First-principles data

Within r²SCAN, NiPdGaAl [F-43m] is found to have an absorption cross section per particle volume (C_abs/V) for a small sphere immersed in water, 400 to 700 nm of 21 μm²/μm³ and an absorption cross section per particle volume (C_abs/V) for a small sphere immersed in water, 700 to 1350 nm of 7.4 μm²/μm³. Within r²SCAN, AgSn [P6_3/mmc] is found to have an absorption cross section per particle volume (C_abs/V) for a small sphere immersed in water, 400 to 700 nm of 9.5 μm²/μm³ and an absorption cross section per particle volume (C_abs/V) for a small sphere immersed in water, 700 to 1350 nm of 1.9 μm²/μm³. Sc2NiAuC [P4/mmm] was studied in r²SCAN, where its absorption cross section per particle volume (C_abs/V) for a small sphere immersed in water, 400 to 700 nm equals 21 μm²/μm³ and its absorption cross section per particle volume (C_abs/V) for a small sphere immersed in water, 700 to 1350 nm equals 8.3 μm²/μm³. TaPt5Zn4 [P4/mmm] was studied in r²SCAN, where its absorption cross section per particle volume (C_abs/V) for a small sphere immersed in water, 400 to 700 nm equals 19 μm²/μm³ and its absorption cross section per particle volume (C_abs/V) for a small sphere immersed in water, 700 to 1350 nm equals 4.3 μm²/μm³. Within r²SCAN, Y8C3OS3 [R-3m] is found to have an absorption cross section per particle volume (C_abs/V) for a small sphere immersed in water, 400 to 700 nm of 17 μm²/μm³ and an absorption cross section per particle volume (C_abs/V) for a small sphere immersed in water, 700 to 1350 nm of 13 μm²/μm³. Pd3Ag4 [Immm] was studied in r²SCAN, where its absorption cross section per particle volume (C_abs/V) for a small sphere immersed in water, 400 to 700 nm equals 22 μm²/μm³ and its absorption cross section per particle volume (C_abs/V) for a small sphere immersed in water, 700 to 1350 nm equals 5.9 μm²/μm³. Within r²SCAN, Mg3RhCu2 [P-3m1] is found to have an absorption cross section per particle volume (C_abs/V) for a small sphere immersed in water, 400 to 700 nm of 21 μm²/μm³ and an absorption cross section per particle volume (C_abs/V) for a small sphere immersed in water, 700 to 1350 nm of 3.8 μm²/μm³. Ag2InGeS4 [I-4] was studied in r²SCAN, where its absorption cross section per particle volume (C_abs/V) for a small sphere immersed in water, 400 to 700 nm equals 6.9 μm²/μm³ and its absorption cross section per particle volume (C_abs/V) for a small sphere immersed in water, 700 to 1350 nm equals 2.7 μm²/μm³.